Simulation summary

At the r2SCAN level, Mg2Hg2OF6 (space group Fd-3m) shows an electron effective mass of 0.42 m0.
At the r2SCAN level, monoclinic O5Rb5Sb (space group C2) shows an electron effective mass of 0.44 m0.
At the r2SCAN level, SrGe(AsO4)2 (space group C2/m) shows an electron effective mass of 0.47 m0.
At the r2SCAN+rVV10 level, HgBeTe2 (space group I-42d) shows an electron effective mass of 0.33 m0.
According to r2SCAN+rVV10, triclinic CaCl2I (space group P-1) has an electron effective mass of 1.10 m0.
At the r2SCAN level, triclinic F8MoNa2 (space group P1) shows an electron effective mass of 11.00 m0.
According to r2SCAN+rVV10, trigonal Fr2O3Se (space group P-3m1) has an electron effective mass of 2.50 m0.
At the r2SCAN+rVV10 level, C4H8N6O2 (space group P21/c) shows an electron effective mass of 7.80 m0.
According to r2SCAN, rhombohedral BiIn3K4O8 (space group R-3m) has an electron effective mass of 0.54 m0.
At the r2SCAN+rVV10 level, triclinic C20H16N6O8S2 (space group P-1) shows an electron effective mass of 30.00 m0.
At the r2SCAN+rVV10 level, C28H22Ag2Cl2O8 (space group P-1) shows an electron effective mass of 7.60 m0.
At the r2SCAN level, CsRuIO6 (space group P312) shows an electron effective mass of 22.00 m0.